DFT results

We ran r2SCAN with HSE06 band edges on a substitutional F impurity at the S site in trigonal CuScS<sub>2</sub> (P3m1, no. 156) (1a position (0, 0, 0.62), optimal growth conditions for forming this defect) and found that its formation energy with Fermi level in mid gap is 1.36 eV.